Simulation summary

hexagonal CaYNi₂As₂ (space group P6₃/mmc, hexagonal), neutral Y-on-Ca antisite defect, 36-atom cell by r²SCAN+rVV10 -> mean density of states in a window of roughly ±0.4 eV centred on EF 0.475 states/eV per atom
hexagonal WAl₅ (space group P6₃22, hexagonal), substitutional Pt on the Al site (site 3 of 3), 1 in 30 by DFT (PBEsol) -> mean density of states in a window of roughly ±0.4 eV centred on EF 0.252 states/eV per atom
W4NbMoGe4Si8 (space group Amm2) by DFT (LDA) -> mean density of states in a window of roughly ±0.4 eV centred on EF 0.244 states/eV per atom
1T-TiSe2 (space group P-3m1), C substituting for Se, 1 in 18 by vdW-DF3-opt1 -> mean density of states in a window of roughly ±0.4 eV centred on EF 0.280 states/eV per atom
orthorhombic Sc₃GeN (space group Cmcm, orthorhombic), substitutional Bi on the Sc site (14-fold site), 1 in 18 by hybrid DFT (HSE06) -> mean density of states in a window of roughly ±0.4 eV centred on EF 0.424 states/eV per atom
cubic Nb₆PtAl (space group Pm3̄, cubic) by DFT (PBEsol) -> mean density of states in a window of roughly ±0.4 eV centred on EF 1.150 states/eV per atom
monoclinic SrPd₄Al₈ (space group C2/m, monoclinic), substitutional Au on the Pd site, 1 in 8 by optB88-vdW -> mean density of states in a window of roughly ±0.4 eV centred on EF 0.272 states/eV per atom
monoclinic ZrSiP₂ (space group Pm, monoclinic) by hybrid DFT (HSE06) -> mean density of states in a window of roughly ±0.4 eV centred on EF 0.049 states/eV per atom, modulus of rigidity (Hill average) 93.67 GPa, Hill-averaged Young's modulus 225.3 GPa, Poisson's ratio (Voigt–Reuss–Hill average) 0.203